DFT results

r2SCAN predicts that InGa₂N₃ in I4̄m2, tetragonal (-1.5% [001] uniaxial strain) has a cell parameter a of 3.309 Å, a c lattice constant of 13.90 Å, a density of 6.464 g/cm3, an average nearest-neighbour interatomic distance of 1.994 Å, a shortest N nearest-neighbour distance of 1.965 Å and a maximum distance from N to its first-shell neighbors of 2.134 Å.